First-principles data

[r2SCAN] MgHf4GaC2 (space group #187): average Bader charge of Mg = 1.11 e, average Bader charge of Hf = 1.13 e, average Bader charge of Ga = -1.08 e, average Bader charge of C = -2.29 e
[r2SCAN] Sr3Ga3SbSi2O14 (space group #150): average Bader charge of Sr = 1.68 e, average Bader charge of Ga = 1.98 e, average Bader charge of Sb = 3.09 e, average Bader charge of Si = 3.30 e, average Bader charge of O = -1.48 e
[r2SCAN] Ti3Rh6Al (space group P21/m): average Bader charge of Ti = 1.51 e, average Bader charge of Rh = -1.09 e, average Bader charge of Al = 1.98 e
[r2SCAN+rVV10] La6PTe5 (space group #12): average Bader charge of La = 1.52 e, average Bader charge of P = -2.04 e, average Bader charge of Te = -1.41 e
[r2SCAN+rVV10] Rb2LiGeBr5 (space group #36): average Bader charge of Rb = 0.84 e, average Bader charge of Li = 0.90 e, average Bader charge of Ge = 1.01 e, average Bader charge of Br = -0.72 e
[r2SCAN] ordered Sr0.5Ca0.5ZrO3 (space group #65): average Bader charge of Sr = 1.62 e, average Bader charge of Ca = 1.64 e, average Bader charge of Zr = 2.65 e, average Bader charge of O = -1.43 e
[r2SCAN+rVV10] Rb3TlAu6Se5 (space group #157): average Bader charge of Rb = 0.82 e, average Bader charge of Tl = 0.50 e, average Bader charge of Au = -0.12 e, average Bader charge of Se = -0.44 e
[r2SCAN] BaGe5 (space group #74): average Bader charge of Ba = 1.31 e, average Bader charge of Ge = -0.26 e
[r2SCAN] Zr8Al2C3N3 (space group #164): average Bader charge of Zr = 1.75 e, average Bader charge of Al = -0.95 e, average Bader charge of C = -2.07 e, average Bader charge of N = -1.97 e
[r2SCAN] Cs2S5O16 (space group P21): average Bader charge of Cs = 0.95 e, average Bader charge of S = 3.87 e, average Bader charge of O = -1.33 e
[r2SCAN] Y6Ag16Al7 (space group #225): average Bader charge of Y = 1.60 e, average Bader charge of Ag = -1.00 e, average Bader charge of Al = 0.91 e
[r2SCAN+rVV10] Cs3RbTh2Te6 (space group C2/m): average Bader charge of Cs = 0.77 e, average Bader charge of Rb = 0.77 e, average Bader charge of Th = 2.06 e, average Bader charge of Te = -1.20 e
[r2SCAN] Zr4SnC2P (space group #187): average Bader charge of Zr = 1.73 e, average Bader charge of Sn = -1.00 e, average Bader charge of C = -2.18 e, average Bader charge of P = -1.58 e
[r2SCAN] Mg9In4 (space group I4/m): average Bader charge of Mg = 1.10 e, average Bader charge of In = -2.48 e
[r2SCAN+U] Li2NiP2O7 (space group P21): average Bader charge of Li = 0.91 e, average Bader charge of Ni = 1.44 e, average Bader charge of P = 3.88 e, average Bader charge of O = -1.58 e
[r2SCAN+rVV10] ThNAt (space group P4/nmm): average Bader charge of Th = 2.38 e, average Bader charge of N = -1.73 e, average Bader charge of At = -0.65 e
[r2SCAN] ZrPt9Al2 (space group #123): average Bader charge of Zr = 1.95 e, average Bader charge of Pt = -0.69 e, average Bader charge of Al = 2.13 e
[r2SCAN+rVV10] RbCaPSe4 (space group P21/m): average Bader charge of Rb = 0.83 e, average Bader charge of Ca = 1.52 e, average Bader charge of P = 0.54 e, average Bader charge of Se = -0.72 e
[r2SCAN] FeCoB (space group #69): average Bader charge of Fe = 0.40 e, average Bader charge of Co = 0.13 e, average Bader charge of B = -0.54 e
[r2SCAN] NdVGe3 (space group #194): average Bader charge of Nd = 1.58 e, average Bader charge of V = 0.87 e, average Bader charge of Ge = -0.81 e
[r2SCAN+U+rVV10] PbCd2MnCl8 (space group #10): average Bader charge of Pb = 1.35 e, average Bader charge of Cd = 1.25 e, average Bader charge of Mn = 1.47 e, average Bader charge of Cl = -0.66 e
[r2SCAN] ordered Ba0.5Sr1.5Zn (space group #12): average Bader charge of Ba = 0.82 e, average Bader charge of Sr = 0.71 e, average Bader charge of Zn = -1.47 e
[r2SCAN+rVV10] Zn(H2PO2)2 (space group #51): average Bader charge of Zn = 1.47 e, average Bader charge of H = -0.57 e, average Bader charge of P = 3.43 e, average Bader charge of O = -1.51 e
[r2SCAN+rVV10] TlCu2BrCl2 (space group #11): average Bader charge of Tl = 0.76 e, average Bader charge of Cu = 0.53 e, average Bader charge of Br = -0.50 e, average Bader charge of Cl = -0.66 e
[r2SCAN] SrPt2B (space group P6222): average Bader charge of Sr = 1.40 e, average Bader charge of Pt = -0.82 e, average Bader charge of B = 0.23 e
[r2SCAN+rVV10] C4H7BF2N2O2 (space group P21/c): average Bader charge of C = 0.67 e, average Bader charge of H = 0.09 e, average Bader charge of B = 2.48 e, average Bader charge of O = -1.12 e, average Bader charge of N = -0.91 e, average Bader charge of F = -0.86 e
[r2SCAN] PbSn(AsO4)2 (space group #12): average Bader charge of Pb = 1.57 e, average Bader charge of Sn = 2.68 e, average Bader charge of As = 2.84 e, average Bader charge of O = -1.24 e
[r2SCAN+rVV10] C12H32N2O20P4Sn6 (space group #2): average Bader charge of N = -1.08 e, average Bader charge of H = 0.22 e, average Bader charge of Sn = 1.46 e, average Bader charge of C = 0.04 e, average Bader charge of P = 3.78 e, average Bader charge of O = -1.46 e
[r2SCAN] Pd6PtCu (space group #123): average Bader charge of Pd = -0.01 e, average Bader charge of Pt = -0.20 e, average Bader charge of Cu = 0.29 e
[r2SCAN+rVV10] Ca4Sb2S (space group #139): average Bader charge of Ca = 1.43 e, average Bader charge of Sb = -2.08 e, average Bader charge of S = -1.57 e
[r2SCAN+rVV10] Ca3Al2Sb4 (space group #58): average Bader charge of Ca = 1.42 e, average Bader charge of Al = 1.69 e, average Bader charge of Sb = -1.91 e
[r2SCAN] LuNi4P2 (space group P42/mnm): average Bader charge of Lu = 1.71 e, average Bader charge of Ni = -0.02 e, average Bader charge of P = -0.82 e